## Mn3Si2 [R-3m]
PET-OMat-S (machine-learned potential) results
ΔEf: -0.27 eV per atom